Computed values

amorphous Ga-Zn oxide (Ga:Zn = 2:1), Zn atom (neighbours O at 1.90, 1.90 and 1.95 Å; nearest metal Zn at 2.99 Å; 2.35 Å from the defect) at an O vacancy (charge +1; the missing O was bonded to 2 Ga and 1 Zn; nearest metals Ga at 1.8 Å, Zn at 2.4 Å, Ga at 3.0 Å, Ga at 3.1 Å and Ga at 3.2 Å)
functional: LAK on r²SCAN geometries
remark: not checked against measurements; a learned potential made the glass; the isotropic part lacks core polarization; this form is never the stable one in HSE06
isotropic ⁶⁷Zn hyperfine coupling constant: 2.2 MHz
smallest-magnitude principal value of the ⁶⁷Zn hyperfine tensor: 0.5 MHz
principal value of A(⁶⁷Zn) with the second-largest magnitude: 1.4 MHz
principal ⁶⁷Zn HFCC (largest in magnitude): 4.6 MHz

a free-standing (100) film of 6 cation layers cut from non-polar orthorhombic (Pbcn) HfO2, indexed on a 4.9 × 5.7 × 5.2 Å cell, with 1 × (O replaced by NH) on each face per 30 Å² cell
functional: r²SCAN+rVV10
remark: the same calculation in HSE06 missed its lab check; sensitive to the arrangement of H; the k-mesh can miss a band edge
ionisation energy I from bulk E$_v$ (mean of top and bottom faces): 6.92 eV

cubic InP in F$\bar{4}$3m, compressive loading in the [100] direction, uniaxial stress state
functional: r2SCAN meta-GGA
lowest vibrational frequency of a small supercell strained 24% in compression (rigid translations removed, imaginary shown as negative): 1.44 THz

an isolated pair of neutral P and Ga atoms, lowest electronic state found
functional: scalar-relativistic r²SCAN
energy of the HOMO with the atoms 0.5 Å apart: -3.92 eV
energy of the HOMO with the atoms 0.6 Å apart: -7.45 eV
energy of the HOMO with the atoms 0.7 Å apart: -7.49 eV
energy of the HOMO with the atoms 0.8 Å apart: -7.66 eV
energy of the HOMO with the atoms 0.9 Å apart: -7.80 eV
energy of the HOMO with the atoms 1 Å apart: -7.89 eV

the gas-phase dissociative ionization e⁻ + Hf(NEt2)4 → Hf(NEt2)3 + NEt2⁺ (rearranged) + 2 e⁻
functional: B2GP-PLYP-D3(BJ)//ωB97X-D3(BJ)
remark: not checked against measurements
thermochemical onset at 0 K: 9.27 eV

beta-Si3N4 in P63/m, P on Si's site next to interstitial H, charge +1, spin 1/2, about C1 symmetry
functional: r²SCAN on HSE06 geometries
remark: this charge is never the stable one
sum of H atomic spin populations: 0.80 electrons
sum of N atomic spin populations: 0.20 electrons
sum of P atomic spin populations: 0.00 electrons
sum of Si atomic spin populations: 0.00 electrons

alpha-Sb$_2$Te$_3$, Sb-site Hf
functional: DD-RSH-CAM
remark: a further charge may be stable; this method missed its lab check
highest stable defect charge state: 1 e
lowest stable defect charge state: 0.00 e

electron-attachment-induced fragmentation of vapor-phase RuFCl$_3$ into RuFCl$_2$⁻ and neutral Cl
functional: CCSD(T)//ωB97X-D3(BJ)
remark: not checked against measurements; some of this molecule's thresholds have a large triples correction; a ground state's spin is unsure
thermochemical onset at 0 K: -1.34 eV

Al(CH$_3$CH(CH$_2$)CH$_3$)Cl$_2$ on the Al-terminated Al$_3$Ta(110) surface
functional: rev-vdW-DF2
remark: this method missed its lab check
E$_{ads}$ (negative if bound): -2.16 eV
formation energy relative to Al(s), CH$_4$(g), HCl(g) and H$_2$(g): -1.78 eV

clean Mo(110), ordered monolayer of the phosphonic acid C10H6F17O3P (R-PO(OH)2 → RPO3H* + ½ H2, R = 1H,1H,2H,2H-perfluorodecyl), 2.86 molecules/nm², 1 per cell
functional: r²SCAN+rVV10 on rev-vdW-DF2 geometries
remark: this kind of calculation missed its lab check; such changes were mostly too negative
work function change upon coating: -0.90 eV

bixbyite In2O3 in Ia-3, Zn on In's site, in its lowest form at each charge
functional: r2SCAN meta-GGA
remark: not checked against measurements
relaxation volume at charge -1, Fermi level at the top of the valence band: -3.8 Å3
Ω$_{rel}$ for q = -1 with E$_F$ at the conduction-band minimum: -9.2 Å3
dΔE_f/dε for (001) in-plane biaxial strain (positive in tension), q = -1, ε$_F$ = 0 at the VBM: 40 meV/%
strain derivative of the defect formation energy for uniaxial stress along [110] (tensile strain positive), charge state -1, E$_F$ at the VBM, minimum over defect orientations: 10 meV/%
maximum strain derivative of the defect formation energy over orientations, uniaxial tension along [110], charge state -1, Fermi level at the VBM: 18 meV/%

cubic LiPtGa$_2$ in Fm$\bar{3}$m
functional: HSE06 hybrid DFT
remark: not checked against measurements
ballistic-limit conductance per cross-sectional area, current crossing the (001) plane: 0.686 ×10¹⁵ S/m²
ballistic-limit conductance per cross-sectional area, current crossing the (110) plane: 0.678 ×10¹⁵ S/m²
ballistic-limit conductance per cross-sectional area, current crossing the (111) plane: 0.708 ×10¹⁵ S/m²
average Sharvin conductance per unit area over all plane orientations: 0.690 ×10¹⁵ S/m²

one Cu atom on free-standing monolayer 1H-MoS2 with one Mo vacancy, at the transition state for passing through
functional: r²SCAN+rVV10
remark: the saddle is unconfirmed
normal distance to the central plane of the 2D layer: 0.35 angstrom
Bader charge of Cu: 0.61 e
μ_Cu (Hirshfeld): 0.09 μB
total magnetic moment: 1 μB
shortest Cu-S distance: 2.29 angstrom
shortest Cu-Mo distance: 2.87 angstrom

O-site N dopant in amorphous InGaZnO (In/Ga/Zn = 10/1/1), 3-fold O site, pre-defect bonds to In of 2.09/2.15/2.18 Å
functional: HISS
remark: a learned potential made the glass; not checked against measurements, and a related check on crystals missed; a single hole may be bound too weakly; one site in one model
correlation energy U including structural relaxation: 0.71 eV

carbon-doped oxide (SiCOH) with two CH3 for every three Si (amorphous Si$_{27}$C$_{18}$O$_{45}$H$_{54}$ model), reaction Si-O + HCl → Si-Cl + H-O of one molecule with one Si-O bond, in the pre-reactive complex for attack at Si in 4-fold O coordination, at a typical 1.62 Å bond to a leaving O that links 2 Si at an angle of 145°
functional: r²SCAN+rVV10
remark: the glass is a bond-switching model
Si–O distance (attacked atom to leaving atom): 1.61 angstrom
separation between the Si under attack and the incoming molecule's Cl: 4.02 angstrom
d(Cl_molecule–H_transferred): 1.30 angstrom
d(O_leaving–H_transferred): 3.60 angstrom

fully dehydroxylated, siloxane-bridged α-quartz SiO$_2$(0001) following uptake of 4.9 HBr/nm² on the clean surface, surface area of 1.44 nm² per cell
functional: r²SCAN+rVV10
remark: a rebuilt layer, which a real surface needn't reach; from a provisional projection
average ICOHP of the H-O bonds for added H coordinated to 1 O: -9.03 eV
mean ICOBI per H–O bond, added H with 1 O neighbors: 0.75

free-standing 2H-MoTe$_2$ monolayer with an adsorbed K atom
functional: HSE06 hybrid DFT
remark: depends on the cell's size; not checked against measurements
formation enthalpy of the neutral defect with respect to bcc K: -0.56 eV

Si(100)-(2×1), with one H on each dimer atom, reaction Si-H* + MoCl5 → Si-MoCl4* + HCl at a full inhibitor layer of butylphosphonic acid (bound by BuPO3H2 + H* → PC4H10O3* + H2; 5.1 per nm²), less one molecule per cell,, 1.18 nm² cell, gas at 10 Pa
functional: transition-state theory on HSE06-D3(BJ)//r²SCAN+rVV10
remark: not checked against measurements; a higher saddle may lie on the way; an unconfirmed saddle; its electronic state is in doubt; the separated products may be too high; with estimated vibrations
lg(r$_{net}$ / s⁻¹) per site, competing pathways excluded, T = 250 °C: -19.2
lg(r$_{net}$ / s⁻¹) per site, competing pathways excluded, T = 400 °C: -14.9
lg(r$_{net}$ / s⁻¹) per site, competing pathways excluded, T = 550 °C: -12.1

isolated slab of 6 cation layers cut parallel to the (100) plane of β-Ga$_2$O$_3$ (space group C2/m), Miller indices referred to a 12.2 × 3.0 × 5.8 Å cell, 2×1 surface cell, 2 HF adsorbed per 35 Å² cell on each surface
functional: one-shot HSE06 on r²SCAN+rVV10 orbitals and geometries
remark: not checked against measurements; sensitive to the arrangement of H
ionisation energy minus that of the adsorbate-free film (taken from the bulk valence band edge, mean of both sides): 0.30 eV

Rh(EtCp)(CO)2 adsorbed on Rh(111)
functional: RPBE//rev-vdW-DF2
remark: the same calculation in rev-vdW-DF2 missed its lab check
E$_{ads}$ (negative if bound): -1.35 eV
formation energy relative to Rh(s), CH$_4$(g), H$_2$O(g) and H$_2$(g): 10.72 eV

OsAl in Pm-3m, Al vacancy
functional: r2SCAN meta-GGA
ΔV$_{rel}$, 216-site supercell: -6.5 Å3
separation between the vacancy center and the closest osmium atom: 2.49 angstrom

hexagonal MoP in P$\bar{6}$m2, freestanding 0.48 nm thick membrane with (0001) surface orientation, made, 3 atomic planes, both outermost planes P, [11$\bar{2}$0] transport at 300 K
functional: RPBE on rescaled r²SCAN geometries
remark: not checked against measurements; a lower magnetic state may have been missed
width-normalized ballistic conductance: 7.81 G₀/nm
ballistic conductance per unit cross-sectional area: 1.26 ×10¹⁵ S/m²
Sharvin conductance per unit area relative to the bulk value: 2.09
relative conductivity σ/σ$_{bulk}$ (constant-τ approximation, same τ for both): 1.23

an antiparallel bilayer of HfSe2 with its upper layer shifted 5/12 of the cell's long diagonal from AbC CbA stacking, under a vertical pressure of 4 GPa, sites lettered from the bottom, anions in capitals, AbC AcB is at 1/3
functional: r²SCAN+rVV10
remark: not checked against measurements
energy (enthalpy) measured from the AbC AcB registry: 20.55 meV per unit cell
van der Waals gap (distance between facing atomic planes): 2.854 angstrom
potential step (top vacuum minus bottom vacuum): 60.0 mV

the reaction Ru(EtCp)2* + H* → Ru(EtCp)* + EtCpH* on Ru(10-15), EtCpH: 1-ethylcyclopentadiene
functional: RPBE//rev-vdW-DF2
remark: this method puts whole depositions too far uphill
ΔE$_r$ (each adsorbed species calculated separately): -2.37 eV